Simulation summary

[PBEsol (partly with r2SCAN force constants) + T-matrix and Boltzmann transport] 3C-SiC [F-43m], B on C's site, charge -1, no free-carrier scattering, 1e20 defects/cm³ (remark: the same calculation in r2SCAN missed its lab check on dopants that give free carriers; the defect's scattering is probably a little low; the change in the bonds probably reaches beyond the atoms calculated): lattice thermal conductivity at 200 K = 762 W/(m K), lattice thermal conductivity at 400 K = 293 W/(m K), lattice thermal conductivity at 600 K = 181 W/(m K)